rubidium iodide (P6_3/mmc, no. 194) by LDA → ΔE relative to the B1 phase 20.04 meV per atom
CsCl-type strontium oxide by RPA@r²SCAN → ΔE relative to the B1 phase 384.5 meV per atom
barium oxide (P6_3/mmc, no. 194), started as wurtzite by WC (remark: doubtful: it includes the strain energy of another functional's geometry) → ΔE relative to the B1 phase 30.12 meV per atom